Computed values

With DFT (r2SCAN), we obtain for an O atom (bonded to 1 In and 2 Ga; 2.62 Å from the defect) at interstitial H (charge +1; as a hydroxyl; nearest metals In at 2.4 Å, In at 2.6 Å, Ga at 2.9 Å, In at 3.0 Å and Ga at 3.1 Å) in amorphous InGaZnO4 (a-InGaZnO4) (remark: not checked against measurements; a learned potential made the glass; without the cell's charged background, about 0.2 eV higher per unit of positive charge; with the core hole its sign may differ) an initial-state O 1s core-level binding energy shift relative to the O average in the defect-free film of -0.09 eV and a defect-induced initial-state shift in the O 1s binding energy of the same atom of 0.23 eV.
Calculations on the gas-phase dissociation TiCp(NH2)2⁺ → TiCp(NH2) + NH2⁺ with ωB97M-V//ωB97X-D3(BJ) (remark: not checked against measurements) yield a fragmentation energy at 0 K of 8.60 eV.
With r2SCAN ΔSCF on r2SCAN+rVV10 geometries, we obtain for a C atom (in C12H11Mo; bonded to H, 2 C and Mo, and to Mo of the surface; C-C 1.43 to 1.45 Å, C-Mo 2.22 Å, C-surface Mo 2.35 Å) of reacted Mo(C6H6)2 (split into C12H11Mo (on Mo) and H (on Mo)) on pristine molybdenum (110) substrate (coverage 0.89 per nm²) (remark: not checked against measurements; other products may be lower) a core-level C 1s binding-energy shift (relative to C bonded to H, 2 C and Mo in gaseous Mo(C6H6)2, after adding the adsorbate-free surface's work function) of -0.63 eV, an initial-state part of the C 1s shift (relative to C bonded to H, 2 C and Mo in gaseous Mo(C6H6)2, after adding the adsorbate-free surface's work function) of 1.96 eV and a final-state (screening) part of the C 1s shift (relative to C bonded to H, 2 C and Mo in gaseous Mo(C6H6)2, after adding the adsorbate-free surface's work function) of -2.59 eV.
Calculations on gaseous MgEt2 (name: diethylmagnesium) with ωB97M-V//ωB97X-D3(BJ) (remark: not checked against measurements) yield a VIE of 8.06 eV, an adiabatic ionisation potential (AIP) of 7.59 eV, an adiabatic electron affinity (EA_a) of 0.04 eV and a vertical detachment energy of the anion of 0.46 eV.
Calculations on an O atom (neighbours In at 2.15 Å (which has 6 O), In at 2.19 Å (6 O), In at 2.36 Å (6 O), Zn at 2.39 Å (5 O)) in amorphous In-Ga-Zn oxide (In:Ga:Zn = 1:1:4) (defect-free, quenched sample 4, 1 eV broadening, energy scale calibrated to ZnO's measured peak) with LAK with a full core hole on r2SCAN geometries (remark: not checked against measurements; a learned potential made the glass) yield a cross-section at the top of the only O K-edge NEXAFS peak of 1.30 Mb.
With rev-vdW-DF2, we obtain for the dissociation of adsorbed Mo(OH)Cl4 into adsorbed MoOCl4 and H on Mo/Si-terminated tetragonal MoSi2(110) an O–H distance in the transition state, breaking bond of 1.34 Å, a TS imaginary mode frequency with a frozen slab (absolute value) of 1402 cm-1, a transition-state net Bader charge of the adsorbate of -1.40 e and a zero-point energy correction to the forward activation energy of -0.16 eV.
Calculations on the reaction Sb (second layer) + Ge (top layer) → Sb (top layer) + Ge (second layer) (direct exchange between the top two layers; the two bonded atoms swap places directly, with no adatom or vacancy to help) on clean Si(001)-2x1, Ge top layer (2.36 nm² cell) with transition-state theory on rev-vdW-DF2//r2SCAN+rVV10 (remark: not checked against measurements; its electronic state is in doubt) yield a log10(k/s⁻¹) at 400 °C of 7.4, a log10(k/s⁻¹) at 600 °C of 8.8, a log10(k/s⁻¹) at 800 °C of 9.6 and a log10(k/s⁻¹) at 1000 °C of 10.2.
With scalar-relativistic LDA, we obtain for the rubidium–strontium neutral-atom pair in isolation (lowest electronic state found, relative to the separate atoms) (remark: not checked against measurements) an interaction energy at a separation of 1.3 Å of 68.74 eV, an interaction energy at a separation of 1.4 Å of 48.75 eV, an interaction energy at a separation of 1.5 Å of 34.96 eV, an interaction energy at a separation of 1.6 Å of 25.30 eV, an interaction energy at a separation of 1.8 Å of 13.52 eV and an interaction energy at a separation of 2 Å of 7.490 eV.
Calculations on *NH2 → *NH + *H on the Hf/N-terminated HfN(100) facet with rev-vdW-DF2 (remark: this method missed its lab check; the program warned about an electronic state) yield a forward activation barrier from the adsorbed reactant of 1.87 eV.
Calculations on AlH(CH3)Br_ad → Al(CH3)Br_ad + H_ad on Al-terminated γ-TiAl (110) with r2SCAN+rVV10//rev-vdW-DF2 (remark: the same calculation in rev-vdW-DF2 missed its lab check; the slab's lower magnetic state isn't used) yield a forward activation barrier from the adsorbed reactant of 0.05 eV and an energy of the activated complex relative to the reactant in the gas phase of -1.99 eV.
Calculations on the gas-phase dissociative ionization e⁻ + MgCl(OMe) → Mg(OMe) + Cl⁺ + 2 e⁻ with B2GP-PLYP-D3(BJ)//ωB97X-D3(BJ) (remark: not checked against measurements) yield a 0 K thermochemical threshold energy of 17.61 eV.
With scalar-relativistic r2SCAN, we obtain for the hydrogen–vanadium neutral-atom pair in isolation (lowest electronic state found, spin-unrestricted) a net number of unpaired electrons at 1.2 Å of 4 and a net number of unpaired electrons at 1.3 Å of 4.